r2SCAN+rVV10 run on methylated a-SiO2 slab modeling SiOCH, bearing 2.8 Si-CH3 groups and 1.4 OH groups per nm², pyrrole adsorbed, 1.45 nm² cell (remark: not checked against measurements; one patch of a glass that a learned potential made; the slab may have a lower form) finished: molecular adsorption energy (negative if bound) = -0.69 eV